Computed values

| Compound | Space group | Theory | Result |
|---|---|---|---|
| InGaAlSb3 | Cc | r²SCAN | harmonic average of the effective mass of holes over crystal directions 0.104 m_e; energy relative to the Cm ordering with 71% unlike pairs -1.406 meV atom⁻¹ |
| orthorhombic AlB$_{3}$N$_{2}$As$_{2}$ | Pmm2 | r²SCAN | harmonic average of the effective mass of holes over crystal directions 0.360 m_e |